Calculations on one Kr atom in InGaZnO4 (amorphous) (most favorable site in one cell, center to nearest glass atom 2.27 Å before insertion, shortest contact after insertion 2.65 Å for Kr–Zn, no thermal motion) with r2SCAN+rVV10 (remark: a learned potential made the glass; bonds of the glass change) yield a Bader charge on Kr of 0.02 e, a displacement of the most displaced atom of the amorphous host of 1.11 angstrom and a ΔE_strain of the amorphous host of 0.83 eV.